r²SCAN+rVV10 predicts that Na₃Sr₂EuBiP₂ in Amm2, orthorhombic has a magnetic moment of 0.78 μB/atom.
r²SCAN + SOC gives Cs₂AcScSe₄ in P2/m, monoclinic a r2SCAN gap with the coupling of 1.85 eV.
r2SCAN gives Fe2AuAl in P4mm a magnetisation of 1.11 T and a spin polarisation at Fermi level of -16 %.
r2SCAN gives La₂Ag₃In in Fmmm, orthorhombic a mean Bader charge (La) of 1.39 e, a mean Bader charge (Ag) of -0.75 e and a mean Bader charge (In) of -0.54 e.